First-principles data

ωB97X-D3(BJ) predicts that the gas-phase oxidative addition Ru(cymene) + H2S → RuH(cymene)(SH) (cymene: p-cymene) has a Hirshfeld charge on the Ru in the product of 0.26 e.